Mg3Zn3Se4Te2 (space group No. 156) was studied in r²SCAN+rVV10, where its heat of formation equals -1.01 eV/atom.
Within TASK, Cd2Mg3ZnTe6 (space group No. 1) is found to have an average electron effective mass of 0.22 m₀.
MgYCu4 (space group No. 216) was studied in HSE06, where its cell volume per atom equals 15.9 Å³ per atom.
Within HSE06, Y2CuZnAs2O2 (space group No. 115) (under biaxial strain of +2.4% in the (110) plane) is found to have a cell volume per atom of 17.5 Å³ per atom.
MgZrAuAg (space group No. 216) was studied in r²SCAN, where its theoretical band gap equals 0.00 eV.
Within SCAN, Co2NiCdN (space group No. 123) (remark: doubtful: it includes the strain energy of another functional's geometry) is found to have a heat of formation of -0.03 eV/atom.
Within PET-OMAD-S (machine-learned potential), LiZrPdIn (space group No. 216) is found to have a heat of formation of -0.58 eV/atom.
Within TM, Ag2HgSiSTe3 (space group No. 8) is found to have an average electron effective mass of 0.22 m₀.
CaZn2PI3 (space group No. 6) was studied in PBEsol, where its lowest zone-center optical phonon frequency (negative if imaginary) equals 26.22 cm⁻¹, its average ε∞ equals 5.190 and its zero-frequency electronic refractive index (directional average) equals 2.278.
Lu2Zr2Se7 (space group No. 227) was studied in SevenNet-l3i5 (machine-learned potential), where its B0 equals 72 GPa.
Within SG4, BaRhIrSi2 (space group No. 119) is found to have a density of electronic states g(E) within roughly 0.2 eV on either side of the Fermi level of 0.273 states/eV per atom, a Hill-averaged shear modulus GH of 62.36 GPa, a VRH Young's modulus of 149.0 GPa, a C11 of 216.2 GPa, a C12 of 88.10 GPa and a C13 of 49.10 GPa.
In3Al3P5As (space group No. 8) (same cell size and shape as In3Al3P5Sb) was studied in PET-OMat-S (machine-learned potential) (remark: without LO-TO splitting), where its highest Γ-point phonon frequency equals 400 cm⁻¹.
Within PBEsol, In4As3P (space group No. 221) is found to have a heat of formation of -0.05 eV/atom.
CsKTeBr4I2 (space group No. 119) was studied in HSE06, where its theoretical band gap equals 2.22 eV.
Within HSE03, CdHg2Zn2Se5 (space group No. 119) is found to have a theoretical minimum direct band gap of 0.783 eV.
Cs2SrZnBi2 (space group No. 115) was studied in PBEsol+D3, where its heat of formation equals -0.47 eV/atom.
KNaLiVSe4 (space group No. 82) was studied in PBEsol, where its B0 equals 22 GPa.
CaMgPd6 (space group No. 123) was studied in LDA, where its theoretical band gap equals 0.00 eV.
Ag2HgGeSe2Te2 (space group No. 42) (ε_[100] = +3%, uniaxial) was studied in PET-MAD-S 1.6 (machine-learned potential), where its cell volume per atom equals 29.7 Å³ per atom.
Within r²SCAN, TlBiS2 (space group R3m) is found to have a lowest zone-center optical phonon frequency (negative if imaginary) of 37.82 cm⁻¹.
InGa3Al2N6 (space group No. 21) was studied in r²SCAN, where its directional harmonic mean hole mass ⟨1/mh*⟩⁻¹ equals 0.475 m₀.
Within r²SCAN, Ti4Zn (space group I4/mmm) (-1.2% biaxial strain in the (100) plane) (remark: without LO-TO splitting) is found to have a highest Γ-point phonon frequency of 260 cm⁻¹.
Ag3Au (space group No. 194) was studied in EAM (force field), where its largest normal-mode wavenumber at the simulation cell's Brillouin-zone center equals 176.2 cm⁻¹ and its alloy formation energy referenced to the P63/mmc phases of gold and silver equals 10.94 meV atom⁻¹.
Within PBEsol, Zr2Bi (space group No. 139) (same cell size and shape as Ti2Bi) is found to have a density of electronic states g(E) within roughly 0.2 eV on either side of the Fermi level of 0.761 states/eV per atom.